Formula	Space group	Case	Theory	Remark	Result
Nb6AlSb	Pm-3	(110) surface	DFT (PBEsol)	-	surface energy per unit area 2.24 J m-2
CoRuB$_2$	Pmn2$_1$, orthorhombic	-	DFT (r2SCAN)	the magnetic order is undecided	net spin moment 0.00 μB per atom
TcRu	Pmma, orthorhombic	spin-orbit: if heavy	r²SCAN with the coupling to phonons	-	γ (r2SCAN, with SOC correction if any) 7.04 mJ/(mol K²)
Li6Ca2SnS6	R-3	-	DFT (r2SCAN)	-	calculated E$_g$ 2.89 eV
Sc$_2$Tc$_3$Ru(0001) surface	P6$_3$/mmc, hexagonal	-	DFT (r2SCAN)	-	work function 2.95 eV
Sr$_3$Ca$_2$Ge$_2$N$_6$	C2/m, monoclinic	-	DFT (r2SCAN)	-	modulus of rigidity (G) 45 GPa; Young's modulus E 116 GPa
Lu$_3$SiSe$_2$	P$\bar{3}$m1, trigonal	spin-orbit: if heavy	Ziman's formula (on r²SCAN's electron-phonon coupling, with PBEsol's spin-orbit correction)	-	temperature coefficient of the phonon-limited resistivity at 300 K (r2SCAN, with any spin-orbit correction) 0.352 % per K
Ba$_2$CdTaO$_6$	Fm$\bar{3}$m, cubic	-	r²SCAN, from the Fermi surface	-	mean plasma energy ħω_p 2.93 eV
BaPbSn$_2$O$_6$	R3, rhombohedral	bands: hse06, direction: fastest, kelvin: 300, field: 100, length: 50	ensemble Monte Carlo (on r²SCAN's valleys corrected by HSE06)	-	average electron transit velocity for the first 50 nm traveled in a 100 kV/cm field 0.77 10⁷ cm/s; electron mobility parallel to the electric field (Monte Carlo) 100 cm2/V·s
NiO$_2$	Pnma, orthorhombic	-	r²SCAN+U+rVV10, without spin-orbit coupling, averaged at 300 K, over all directions	-	average hole effective mass 2.87 m₀
VMoO$_5$F	P31m, trigonal	-	r²SCAN+U	-	average volume per atom 14.7 Å^3/atom
GePS	Pnma, orthorhombic	-	hybrid DFT (HSE06)	-	calculated E$_g$ 1.46 eV
NaSbTeO$_6$	P321, trigonal	wavelength: 248, thickness: 2000, diameter: 80, bias: 5, gap: HSE06, bands: semilocal, shift: 0.97	a photodiode's simulation (drift-diffusion from r²SCAN+rVV10 and HSE06, with an input set by hand)	with an input set by hand	photodetector bandwidth 4.32 GHz; quantum efficiency at a wavelength of 248 nm 99 %; bandwidth-efficiency product 4.27 GHz; photodiode saturation current density 236.8 A/cm²
AuVO3	Pm-3m	-	DFT (r2SCAN)	-	calculated E$_g$ 0.00 eV
TiNbMoSb$_2$Te$_5$	Cm, monoclinic	-	r²SCAN+rVV10	-	heat of formation -0.42 eV atom⁻¹
Fe$_2$PtSe$_9$	P2$_1$, monoclinic	-	DFT (r2SCAN)	-	net spin moment 0.00 μB per atom